Computed values

Crystal; Symmetry; Method; Remark; Formation energy per atom [eV atom⁻¹]
RhPt4Al5; P4/m; r2SCAN; -; -1.02
Hf2SnN; R3m; LDA+SOC; doubtful: it includes the strain energy of another functional's geometry; -1.29
trigonal CsScSe2; P-3m1; PBEsol; -; -1.58
tetragonal SrAg2SnSi; I4mm; SCAN+rVV10; -; -0.35